Compound & Symmetry & Case & Method & Remark & Result \\
\hline
Mg4Pd3In & P4/mmm & neutral In-on-Pd antisite (site 1 of 3), 32-atom cell & HSE12 & - & average DOS within approximately ±0.4 eV of the Fermi level 0.254 states/eV per atom \\
Ti$_{8}$GaC$_{4}$ & I4/m, No. 87 & Ti-site Zr (ZrTi) (site 2 of 2), 6.25% Zr doping & HSEsol & - & average DOS within approximately ±0.4 eV of the Fermi level 0.393 states/eV per atom \\
Ti7WSn2C4P2 & Aem2 & far pair & PBEsol & - & average DOS within approximately ±0.4 eV of the Fermi level 0.422 states/eV per atom; pairwise interaction energy ΔE$_{int}$ (positive = repulsive) 0.150 eV \\
Cu$_{4}$Al$_{3}$ & R$\bar{3}$, No. 148 & neutral vacancy on the Al sublattice (VAl), calculated in a cell of 28 atoms & PBEsol & - & average DOS within approximately ±0.4 eV of the Fermi level 0.212 states/eV per atom \\
RhPtCu$_{2}$ & P4/mmm, No. 123 & neutral vacancy on the Pt sublattice (VPt), calculated in a cell of 32 atoms & PBEsol & - & average DOS within approximately ±0.4 eV of the Fermi level 1.332 states/eV per atom \\
Pt$_{7}$Ag$_{5}$ & C2/m, No. 12 & neutral vacancy on the Ag sublattice (VAg) (site 3 of 3), calculated in a cell of 36 atoms & r2SCAN & - & average DOS within approximately ±0.4 eV of the Fermi level 0.634 states/eV per atom \\
TiMn$_{3}$Ir$_{2}$Al$_{2}$ & P$\bar{4}$m2, No. 115 & - & TASK & doubtful & average DOS within approximately ±0.4 eV of the Fermi level 0.572 states/eV per atom; spin polarization near the Fermi level -35.36 %; maximum local spin moment 3.802 μ_B \\
Ta$_{3}$Pd & Pm$\bar{3}$n, No. 223 & - & HSE06 & - & average DOS within approximately ±0.4 eV of the Fermi level 0.790 states/eV per atom \\
Ca$_{6}$LaTe$_{8}$ & I4/mmm, No. 139 & - & TASK & - & average DOS within approximately ±0.4 eV of the Fermi level 0.399 states/eV per atom \\
Ca$_{8}$Pt$_{5}$Au & I$\bar{4}$, No. 82 & - & HSE06 & - & average DOS within approximately ±0.4 eV of the Fermi level 0.337 states/eV per atom \\
Sc$_{2}$AsTe & R$\bar{3}$m, No. 166 & - & r2SCAN+SOC & - & average DOS within approximately ±0.4 eV of the Fermi level 0.455 states/eV per atom \\
TiTa2C2 & C2/c & O substituting for C, 1 in 12 & PBEsol & - & average DOS within approximately ±0.4 eV of the Fermi level 0.485 states/eV per atom \\
Rh2CuAgAl8 & P-1 & - & HSE06 & doubtful & average DOS within approximately ±0.4 eV of the Fermi level 0.209 states/eV per atom \\
TiMo3S6Te2 & P1 & - & HSE06+D3(BJ) & - & average DOS within approximately ±0.4 eV of the Fermi level 0.241 states/eV per atom \\
Pd8AuSn2 & Immm & neutral Pd vacancy (next to 2 Au, 8 Pd and 2 Sn), 33-atom cell & HSE06 & - & average DOS within approximately ±0.4 eV of the Fermi level 0.283 states/eV per atom \\
CaPt$_{2}$Zn & C2/m, No. 12 & neutral H interstitial ($\mathrm{H_{i}}$), calculated in a cell of 36 atoms & HISS & - & average DOS within approximately ±0.4 eV of the Fermi level 0.254 states/eV per atom \\
NbCoB$_{2}$ & Pnma, No. 62 & Co-site Rh (RhCo), 1/8 substitution & rVV10 & - & average DOS within approximately ±0.4 eV of the Fermi level 0.542 states/eV per atom \\
TiW6 & R-3m & neutral W vacancy (next to 3 Ti and 11 W), 28-atom cell & HISS & - & average DOS within approximately ±0.4 eV of the Fermi level 0.480 states/eV per atom \\
Ta6AlGe & Pm-3 & Sb substituting for Ge, 1 in 4 & PBEsol & - & average DOS within approximately ±0.4 eV of the Fermi level 1.027 states/eV per atom \\
Ag$_{5}$Cu$_{3}$ & P4mm, No. 99 & - & r2SCAN+rVV10 & - & average DOS within approximately ±0.4 eV of the Fermi level 0.274 states/eV per atom \\
RuZn$_{4}$ & I4/m, No. 87 & Zn-site Cd (CdZn), 1/20 substitution & optB86b-vdW & - & average DOS within approximately ±0.4 eV of the Fermi level 0.394 states/eV per atom \\
Hf$_{6}$RhSn$_{2}$ & P$\bar{6}$2m, No. 189 & Hf-site Sc (ScHf) (13-fold site), 1/18 substitution & HSE06 & - & average DOS within approximately ±0.4 eV of the Fermi level 0.602 states/eV per atom \\
LaCuO3 & R-3c & - & v2-sregTM & - & average DOS within approximately ±0.4 eV of the Fermi level 0.259 states/eV per atom \\
Ca$_{2}$Rh$_{3}$Ni & R$\bar{3}$m, No. 166 & neutral H interstitial ($\mathrm{H_{i}}$), calculated in a cell of 24 atoms & HSE06 & - & average DOS within approximately ±0.4 eV of the Fermi level 0.504 states/eV per atom \\
MgIn$_{7}$ & Fm$\bar{3}$m, No. 225 & neutral Mg-on-In antisite (MgIn) (next to 12 In), calculated in a cell of 32 atoms & LDA & doubtful & average DOS within approximately ±0.4 eV of the Fermi level 0.501 states/eV per atom \\
AgRh$_{3}$Ni$_{5}$ & Fmm2, No. 42 & - & LDA & - & average DOS within approximately ±0.4 eV of the Fermi level 1.578 states/eV per atom; spin polarization near the Fermi level -29.28 %; maximum local spin moment 0.681 μ_B \\
Hf$_{2}$TlC MAX phase & - & Tl-site In (InTl), 1/8 substitution & HSE06 & - & average DOS within approximately ±0.4 eV of the Fermi level 0.202 states/eV per atom \\
Sc3HfAl8 & Cm & - & r2SCAN+SOC & - & average DOS within approximately ±0.4 eV of the Fermi level 0.443 states/eV per atom \\
Zr$_{4}$CuC$_{2}$ & Cmcm, No. 63 & - & r2SCAN & - & average DOS within approximately ±0.4 eV of the Fermi level 0.577 states/eV per atom \\
TiPd2Zn & I4/mmm & - & r2SCAN & doubtful: the average over energy may be far from the value at the Fermi level itself, and can even change the other way & average DOS within approximately ±0.4 eV of the Fermi level 0.721 states/eV per atom \\
Sr2Ni4SnAs3 & P-4m2 & - & PBEsol & - & average DOS within approximately ±0.4 eV of the Fermi level 0.626 states/eV per atom \\
Ni$_{5}$Cu$_{2}$Au$_{2}$ & Immm, No. 71 & - & BEEF-vdW & - & average DOS within approximately ±0.4 eV of the Fermi level 1.355 states/eV per atom; spin polarization near the Fermi level -39.74 %; maximum local spin moment 0.375 μ_B \\